{"compound": "bare Ru(0001)", "system": "reaction Ru(tmm)(CO)3 → C7H5O3Ru* + H* (by C-H scission; Ru(tmm)(CO)3 = tricarbonyl(trimethylenemethane)ruthenium) at a full inhibitor layer of butyltrihydroxysilane (bound by Si(nBu)(OH)3 → SiC4H11O3* + ½ H2; 5.1 per nm²), less one molecule per cell,, 1.57 nm² cell", "method": "rev-vdW-DF2//r2SCAN+rVV10", "remark": "not checked against measurements; an unconfirmed saddle; the reference layer relaxed to a lower form", "energy of the transition state with respect to the separated reactants [eV]": 1.15, "barrier height measured from the adsorbed state [eV]": 1.60, "shift of the transition-state energy by the inhibitor, inhibited less uninhibited surface, each at its best site [eV]": 4.18}
{"compound": "clean (100) surface of TiN", "system": "reaction [CH3O3S]* + Ru(tmm)(CO)3 → [CH3O3S]Ru(tmm)(CO)2* + CO (Ru(tmm)(CO)3 = tricarbonyl(trimethylenemethane)ruthenium) at a full inhibitor layer of methanesulfonic acid (bound by MeSO3H → CH3SO3* + ½ H2; 5.6 per nm²), less one molecule per cell,, 1.78 nm² cell", "method": "r2SCAN+rVV10", "remark": "not checked against measurements", "E(separated products) − E(separated reactants) [eV]": 0.98}
{"compound": "Cu(111) (clean surface)", "system": "reaction HfCp2Me2 → Hf(C5H5)2Me* + Me* (HfCp2Me2 = bis(cyclopentadienyl)dimethylhafnium) at a full inhibitor layer of pyridine (bound by pyridine → C5H4N* + ½ H2; 4.7 per nm²), less one molecule per cell,, 1.48 nm² cell", "method": "optB88-vdW//r2SCAN+rVV10", "remark": "not checked against measurements; from a constrained structure, not a true saddle; its electronic state is in doubt", "energy of the transition state with respect to the separated reactants [eV]": 0.93, "barrier height measured from the adsorbed state [eV]": 1.82, "shift of the transition-state energy by the inhibitor, inhibited less uninhibited surface, each at its best site [eV]": 1.02}
{"compound": "amorphous HfO2 with 6.7 OH per nm²", "system": "reaction O-H* + HfI4 → O-HfI3* + HI at a full inhibitor layer of (dimethylamino)trimethylsilane (bound by SiMe3(NMe2) + H* → SiC3H9* + C2H7N; 2.5 per nm²), less one molecule per cell,, 1.19 nm² cell, gas at 10 Pa", "method": "transition-state theory on rev-vdW-DF2//r2SCAN+rVV10", "remark": "not checked against measurements; a higher saddle may lie on the way; a lower path may exist; from a constrained structure, not a true saddle; one patch of a glass that a learned potential made; the rate leaves out the wait in a deeper state, so may be far too fast; the top may be a constrained point on the way into the layer; with estimated vibrations", "Arrhenius activation energy for reaction from the adsorbed state (250 °C) [eV]": 0.78, "log10 k_fwd (k_fwd in s⁻¹, adsorbed reactant) at 250 °C": 5.3}
{"compound": "amorphous SiO2 with 4.1 OH per nm²", "system": "reaction [C8H18O3P]* + Mo(CO)6 → [C8H18O3P]Mo(CO)5* + CO at a full inhibitor layer of octylphosphonic acid (bound by OctPO3H2 + OH* → PC8H18O3* + H2O; 4.1 per nm²), 1.45 nm² cell, gas at 10 Pa", "method": "transition-state theory on optB88-vdW//r2SCAN+rVV10", "remark": "not checked against measurements; a higher saddle may lie on the way; one patch of a glass that a learned potential made; the slab has a lower form; with estimated vibrations", "Arrhenius activation energy for reaction from the adsorbed state (250 °C) [eV]": 3.23, "log10 k_fwd (k_fwd in s⁻¹, adsorbed reactant) at 250 °C": -19.0, "log10(k_rev/s⁻¹) at 250 °C": 12.2, "log10 of the reactive sticking coefficient at 250 °C": -29.9}
{"compound": "Mo(110) (clean surface)", "system": "full inhibitor layer of iodoethane (bound by EtI → C2H5* + I*), 1.54 nm² cell, 2.6 molecules per nm²", "method": "r2SCAN+rVV10", "remark": "this method missed its lab check on layers' densities and losses", "average reaction energy per molecule [eV]": -3.69}
{"compound": "W(110) (clean surface)", "system": "Si2Cl6 adsorbed on a full inhibitor layer of butanethiol (bound by BuSH → C4H9S* + ½ H2; 6.1 per nm²), less one molecule per cell,, 1.48 nm² cell", "method": "r2SCAN+rVV10", "remark": "not checked against measurements; the reference layer relaxed to a lower form", "energy of molecular adsorption, with negative values meaning bound [eV]": -0.56}
{"compound": "amorphous WO3 with 4.1 OH per nm² (a model of tungsten's native oxide), carrying the product of Mo(C6H6)2 → Mo(C6H6)* + C6H6", "system": "H2 adsorbed, 1.46 nm² cell", "method": "r2SCAN+rVV10", "remark": "one patch of a glass that a learned potential made; the precursor's own reaction is doubtful", "change in the cell's dipole moment on adsorption (positive if its positive end points outward) [e Å]": -0.01, "ΔE_ZPE of adsorption [eV]": 0.06, "entropy change upon adsorption within the harmonic approximation, T = 250 °C, p = 1 bar [J/(mol K)]": -80}